First-principles data

Calculations on InSb3SeTe5 [R3m] with r2SCAN+D3(BJ) yield a lowest zone-center optical phonon frequency (negative if imaginary) of 15.94 cm-1.
With MACE-MPA-0 (machine-learned potential), we obtain for CdIn₂SiN₄ [I4̄2m] (pressurized to 10 GPa) a lowest zone-center optical phonon frequency (negative if imaginary) of 97.95 cm-1.
With r²SCAN, we obtain for AuRhO₂ [P6₃/mmc] a lowest zone-center optical phonon frequency (negative if imaginary) of 43.91 cm-1, an isotropic average of the lattice thermal conductivity tensor at 300 K of 65.38 W/(m K), a basal-plane (⊥ c) lattice thermal conductivity at T = 300 K of 71.61 W/(m K), a lattice thermal conductivity parallel to c (300 K) of 52.90 W/(m K) and an average lattice thermal conductivity of the isotopically pure crystal at 300 K of 65.45 W/(m K).
Calculations on RuPtGaGe [F4̄3m] with GGA-PBEsol yield a lowest zone-center optical phonon frequency (negative if imaginary) of 122.0 cm-1.
Calculations on Nb [Fddd] (pressurized to 6 GPa) with GGA-PBEsol yield a lowest zone-center optical phonon frequency (negative if imaginary) of 16.92 cm-1.
With HSE06+D3, we obtain for Sb₂Se₂Te [R3̄m] a lowest zone-center optical phonon frequency (negative if imaginary) of 45.56 cm-1.
With PET-OMat-S+D3(BJ) (machine-learned potential), we obtain for orpiment (As₂S₃) a lowest zone-center optical phonon frequency (negative if imaginary) of 25.81 cm-1.
Calculations on AgAuBr₂Cl₂ [P1̄] (ε_biax = -1.5% in the (001) plane) with PET-MAD-S 1.6+D3(BJ) (machine-learned potential) yield a lowest zone-center optical phonon frequency (negative if imaginary) of 28.13 cm-1.
Calculations on AlAsO₄ [P3₁21] with PET-OMat-S (machine-learned potential) yield a lowest zone-center optical phonon frequency (negative if imaginary) of 50.78 cm-1.
Calculations on Mo₂Si [I4/mcm] ([100]–[001] shear strain: +1.8%) with r²SCAN yield a lowest zone-center optical phonon frequency (negative if imaginary) of 141.7 cm-1.
Calculations on rock-salt ScN [Fm-3m] (+4.5% uniaxial strain along [111]) with HSE06 yield a lowest zone-center optical phonon frequency (negative if imaginary) of 274.1 cm-1.
With PET-OMAD-S (machine-learned potential), we obtain for Sc₅Al₂N₇ [R3̄m] a lowest zone-center optical phonon frequency (negative if imaginary) of 90.69 cm-1, an isotropic average of the lattice thermal conductivity tensor at 300 K of 18.00 W/(m K), a basal-plane (⊥ c) lattice thermal conductivity at T = 300 K of 18.60 W/(m K), a lattice thermal conductivity parallel to c (300 K) of 16.79 W/(m K) and an average lattice thermal conductivity of the isotopically pure crystal at 300 K of 18.00 W/(m K).